Computed values

r2SCAN meta-GGA gives Ca6HfS8 (Fm-3m) a volumetric mass density of 3.11 g cm⁻³, a formation energy ΔE_cp relative to the most competing phases of -8 meV per atom and a crystal binding energy relative to isolated atoms of 5.17 eV atom⁻¹.

r2SCAN meta-GGA gives CaB2C2 (I4/mcm) a volumetric mass density of 2.70 g cm⁻³, a formation energy ΔE_cp relative to the most competing phases of -71 meV per atom and a crystal binding energy relative to isolated atoms of 6.37 eV atom⁻¹.

r2SCAN meta-GGA gives CaCuSi2 (P21/m) a volumetric mass density of 3.78 g cm⁻³, a formation energy ΔE_cp relative to the most competing phases of 34 meV per atom, a crystal binding energy relative to isolated atoms of 4.26 eV atom⁻¹ and a density of states at the Fermi energy of 0.18 per eV per atom.

r2SCAN+rVV10 predicts that Ho3GaTe2 (Immm) has a volumetric mass density of 8.32 g cm⁻³, a formation energy ΔE_cp relative to the most competing phases of 20 meV per atom and a density of states at the Fermi energy of 0.25 per eV per atom.

r2SCAN meta-GGA predicts that Ba3Fe3SbSi2O14 (P321) has a volumetric mass density of 4.89 g cm⁻³, a formation energy ΔE_cp relative to the most competing phases of -9 meV per atom and a crystal binding energy relative to isolated atoms of 5.64 eV atom⁻¹.

Experimentally, Si3N4 (P31c) has a density of 3.2 g/cm³ (α, ceramic, hot pressed) and a cohesive energy of 3993.2 kJ/mol (α). r2SCAN meta-GGA gives α-Si3N4 a volumetric mass density of 3.19 g cm⁻³, a formation energy ΔE_cp relative to the most competing phases of -497 meV per atom and a crystal binding energy relative to isolated atoms of 6.02 eV atom⁻¹.

r2SCAN meta-GGA gives CuZn2InSe4 (I-42m) a volumetric mass density of 5.49 g cm⁻³, a formation energy ΔE_cp relative to the most competing phases of 5 meV per atom and a crystal binding energy relative to isolated atoms of 3.12 eV atom⁻¹.

r2SCAN meta-GGA gives 2H-CuScO2 a volumetric mass density of 4.59 g cm⁻³, a formation energy ΔE_cp relative to the most competing phases of 12 meV per atom and a crystal binding energy relative to isolated atoms of 5.98 eV atom⁻¹.

r2SCAN+rVV10 gives SnSiTe3 (P-31m) a volumetric mass density of 5.59 g cm⁻³, a formation energy ΔE_cp relative to the most competing phases of -25 meV per atom, a crystal binding energy relative to isolated atoms of 3.35 eV atom⁻¹ and a density of states at the Fermi energy of 0.40 per eV per atom.

r2SCAN meta-GGA gives LaMg4Ni (P-62m) a volumetric mass density of 3.60 g cm⁻³, a formation energy ΔE_cp relative to the most competing phases of 38 meV per atom, a crystal binding energy relative to isolated atoms of 2.69 eV atom⁻¹ and a density of states at the Fermi energy of 0.62 per eV per atom.

r2SCAN meta-GGA gives LiTi3O6 (Cm) a volumetric mass density of 4.00 g cm⁻³, a formation energy ΔE_cp relative to the most competing phases of 13 meV per atom, a crystal binding energy relative to isolated atoms of 6.42 eV atom⁻¹ and a density of states at the Fermi energy of 0.33 per eV per atom.

r2SCAN meta-GGA predicts that KLiS (P4/nmm) has a volumetric mass density of 2.01 g cm⁻³, a formation energy ΔE_cp relative to the most competing phases of -41 meV per atom and a crystal binding energy relative to isolated atoms of 3.22 eV atom⁻¹.

r2SCAN+U predicts that BaAg2MnV2O8 (P-3) has a volumetric mass density of 5.43 g cm⁻³ and a formation energy ΔE_cp relative to the most competing phases of 8 meV per atom.

r2SCAN+rVV10 predicts that Nb2VB6 (P6/mmm) has a volumetric mass density of 6.39 g cm⁻³, a formation energy ΔE_cp relative to the most competing phases of 10 meV per atom, a crystal binding energy relative to isolated atoms of 7.02 eV atom⁻¹ and a density of states at the Fermi energy of 0.35 per eV per atom.

r2SCAN+rVV10 gives Cd5TeSe4 (P3m1) a volumetric mass density of 5.64 g cm⁻³, a formation energy ΔE_cp relative to the most competing phases of 12 meV per atom and a crystal binding energy relative to isolated atoms of 2.67 eV atom⁻¹.

r2SCAN meta-GGA gives AgPtO2 (P2/m) a volumetric mass density of 10.24 g cm⁻³, a formation energy ΔE_cp relative to the most competing phases of 22 meV per atom and a crystal binding energy relative to isolated atoms of 4.00 eV atom⁻¹.